{"compound": "an As vacancy near the interface of pseudomorphic Al0.25Ga0.75As on GaAs(001)", "system": "9.2 Å into the GaAs from interface 1, at a site bonded to 4 Ga", "method": "HSE06", "remark": "one site in one model; a metastable level; this method missed its lab check", "trap energy E_T − E_V for the +1/0 transition, with respect to the Al0.25Ga0.75As valence band [eV]": 0.89, "distance below the Al0.25Ga0.75As CBM of the Fermi level at which charge states +1 and 0 have equal formation energy [eV]": 0.68, "trap energy E_T − E_V for the 0/-1 transition, with respect to the GaAs valence band [eV]": 0.60, "distance below the GaAs CBM of the Fermi level at which charge states 0 and -1 have equal formation energy [eV]": 0.65, "trap energy E_T − E_V for the 0/-1 transition, with respect to the Al0.25Ga0.75As valence band [eV]": 0.74, "distance below the Al0.25Ga0.75As CBM of the Fermi level at which charge states 0 and -1 have equal formation energy [eV]": 0.83}
{"compound": "atomic I adsorbed on Si-terminated tetragonal MoSi2(112) precovered with 14.5 F per nm²", "system": "1.24 nm² cell", "method": "rev-vdW-DF2", "remark": "this method missed its lab check on clean surfaces; the surface itself rearranges; the layer rearranges into a higher form than its reference, and a lower one may exist; the layer has a lower arrangement that the search missed; may include a further rebuilding of the surface", "adsorption energy E_ads (negative = bound) [eV]": -1.90, "change in adsorption energy relative to the clean surface (positive = weaker binding) [eV]": 0.81}
{"compound": "gallium phosphide", "system": "zinc at the gallium position complexed with a vacant phosphorus site, q = +1, S = 1/2, approximately C_3v symmetry", "method": "r²SCAN on HSE06 geometries", "remark": "this charge is never the stable one", "N↑ − N↓ summed over all Ga atoms [electrons]": 0.72, "N↑ − N↓ summed over all P atoms [electrons]": 0.24, "N↑ − N↓ summed over all Zn atoms [electrons]": 0.04}
{"compound": "Ru(PhEt)(chd) adsorbed on Ru(10-15) precovered with 5.9 O per nm²", "system": "1.69 nm² cell, PhEt: ethylbenzene, chd: 1,3-cyclohexadiene", "method": "optB88-vdW//rev-vdW-DF2", "remark": "the same calculation in rev-vdW-DF2 missed its lab check on clean surfaces; a bond is so stretched that an adsorbate may be little more than its pieces; the layer rearranges into a higher form than its reference, and a lower one may exist; an adsorbate's ring lies on the surface, and has nearly left its metal; an adsorbed state may be short-lived; the search may have missed a lower arrangement of the layer", "change in adsorption energy relative to the clean surface (positive = weaker binding) [eV]": 2.04}
{"compound": "monoclinic HfO2", "space_group": "P21/c", "system": "Ti on Hf's site next to a vacancy of O, on the O site with 3 Hf neighbours at a mean 2.08 Å, net spin 1 μB at charge +1 and 2 μB at charge 0", "method": "DD-r²SCAN + one-dimensional multiphonon theory with HSE06 coupling", "remark": "a real capture probably passes through an excited state; such values missed their lab check badly, and real capture can be far faster", "direct MPE electron capture cross section at 300 K (initial charge +1) [cm²]": 1.3e-15}
{"compound": "indium gallium oxide (amorphous, 1 In per 2 Ga)", "system": "In atom (bonded to 6 O; to 5 O without the defect; 3.38 Å from the defect) at an O vacancy with one H 3.6 Å away (charge -1; as H on metal; the missing O was bonded to 1 In and 2 Ga; the metals nearest to the vacant site are In at 1.5 Å, Ga at 1.7 Å, In at 2.5 Å, Ga at 3.0 Å and Ga at 3.3 Å)", "method": "r2SCAN", "remark": "not checked against measurements; a learned potential made the glass; metals trap two of the electrons, and in HSE06 such forms are almost never as stable as charge +1; without the cell's charged background, about 0.2 eV higher per unit of positive charge; with the core hole its sign may differ", "In 1s binding energy shift without final-state effects, relative to the In average in the defect-free film [eV]": 0.38, "In 1s binding energy shift in the initial-state approximation, relative to the same atom without the defect [eV]": 0.27}
{"compound": "diamond cubic Si", "space_group": "Fd-3m", "system": "Pt on Si's site next to S on Si's site, charge -1, spin 1/2, about Cs symmetry, nucleus: Si with 4 Si at 2.36 to 2.39 Å, 4.03 Å from the atom with the most spin, mean of 2 alike", "method": "HSE06", "remark": "this charge is never the stable one; rough, as it's sensitive to the k-mesh; the isotropic part lacks core polarization", "²⁹Si HFC A_xx (principal value of smallest magnitude) [MHz]": -12.4, "intermediate-magnitude principal value of the ²⁹Si hyperfine tensor [MHz]": -12.6, "largest-magnitude principal component of A(²⁹Si) [MHz]": -19.0}
{"compound": "supported Mg6 cluster on low-cristobalite SiO2(101) covered with OSiMe3 at 2.4 groups/nm² and OH at 2.4 groups/nm²", "system": "most stable cluster geometry obtained, surface reaction not included", "method": "rev-vdW-DF2", "remark": "the same calculation in r2SCAN+rVV10 missed its lab check; may include a change of the surface itself; an atom lies within the surface; includes a change of depth between the clusters; rests on an intact structure that is metastable against reacting with the surface", "fragmentation energy into adsorbed clusters of 4 and 2 atoms [eV]": 0.66}
{"compound": "AbbA BcA-stacked PtSSe/GaS heterobilayer with PtSSe on top (S-Pt-Se from the bottom)", "system": "stacking order: bottom → top, anions: uppercase, in-plane lattices: strained to match", "method": "rev-vdW-DF2", "remark": "not checked against measurements; sensitive to the choice of valence shells", "interlayer distance between facing atomic planes [angstrom]": 2.920}
{"compound": "indium gallium oxide (amorphous, 2 In per 1 Ga)", "system": "In atom (bonded to 6 O; 2.69 Å from the defect) at two interstitial H from a split H2 (charge 0; as one H on metal and a hydroxyl; the metals nearest to either H are In at 1.7 Å, Ga at 2.5 Å, In at 2.7 Å, In at 2.8 Å and In at 3.0 Å)", "method": "r2SCAN", "remark": "not checked against measurements; a learned potential made the glass; with the core hole its sign may differ", "In 1s binding energy shift without final-state effects, relative to the In average in the defect-free film [eV]": -0.10, "In 1s binding energy shift in the initial-state approximation, relative to the same atom without the defect [eV]": 0.34}
{"compound": "adsorbate-free 4H-SiC(11-20) surface", "system": "S atom (bonded to H and C, and to Si of the surface) of intact adsorbed EtSH, surface coverage 0.93 nm⁻²", "method": "r²SCAN+rVV10", "remark": "at best metastable, as a reacted form is lower", "d_S-H [angstrom]": 1.35, "d_S-C [angstrom]": 1.84, "adsorbate–surface S–Si bond length [angstrom]": 2.34, "vertical position with respect to the top non-H surface atom prior to adsorption [angstrom]": 1.8}
{"compound": "interstitial C near the interface of nitrided SiO2 on 4H-SiC(11-20)", "system": "0.1 Å into the amorphous SiO2 from interface 2, bonded to 1 H + 1 N + 1 Si at charge +2, bonded to 1 O + 2 Si at charge -2", "method": "TASK", "remark": "one site in one model; includes a wider rearrangement of the stack; its rebonding leaves an atom further out short of a bond; the defect moves or rebonds away from this site; the same calculation in HSE06 missed its lab check", "effective correlation energy U for defect charge q = 0 [eV]": 3.62}
{"compound": "IGZO", "space_group": "P2/m", "system": "vacant gallium site complexed with a vacant oxygen site, cation-ordered structure, O site coordinated by 2 Ga + 2 Zn, average distance 1.99 Å, total magnetic moment 1 μB for q = +2 and 2 μB for q = +1, metastable configuration for q = +2", "method": "DD-r²SCAN + one-dimensional multiphonon theory with HSE06 coupling", "remark": "may be a broken-symmetry spin state; one charge is never the lowest (negative U); the carrier's state changes on the way, so the curve is extrapolated; from an extrapolated curve; other routes probably dominate; such values missed their lab check badly, and real capture can be far faster", "direct MPE electron capture cross section at 300 K (initial charge +2) [cm²]": 2.4e-22}
{"compound": "a single Mo adatom on Al(111) with Pb in a quarter of its top layer", "method": "r²SCAN+rVV10", "remark": "this method missed its lab check on metal adatoms; the adatom is metastable, as it's lower once it enters or rearranges the surface; functionals disagree on its spin; the added element's arrangement is assumed", "E_ad, free-atom reference (negative for exothermic adsorption) [eV]": -3.464}
{"compound": "initially clean (1-102) facet of α-phase Al2O3 with HBr adsorbed to a surface density of 8.2 × 10¹⁴ molecules/cm²", "system": "removal of one surface atom as AlBr3(g), cell area 1.22 nm²", "method": "RPBE//r²SCAN+rVV10", "remark": "not checked against measurements; a rebuilt layer, which a real surface needn't reach; an upper bound", "ΔE_removal at the most favorable site found, with any ligands drawn from the surface [eV]": 0.65}
{"compound": "[Y(H2O)8]³⁺ + C2H4O7P2⁴⁻ ⇌ [Y(C2H4O7P2)(H2O)4]⁻ + 4 H2O (aq)", "system": "ligand, in any protonation state: 1-hydroxyethane-1,1-diphosphonate", "method": "PBE0-D3(BJ)/SMD//B3LYP-D4 with 12 explicit outer waters", "remark": "the same calculation in ωB97M-V/SMD missed its lab check; the method's mean absolute error on like measurements is 3.3 log units", "log10 of the stability constant at 25 °C": 19.9}